First-principles data

[DFT-r2SCAN] G-phase Co16Hf6Si7(100): surface energy σ = 2.54 J/m^2
[DFT-r2SCAN] Hf4N3(0001) in R3m, rhombohedral: surface energy σ = 2.27 J/m^2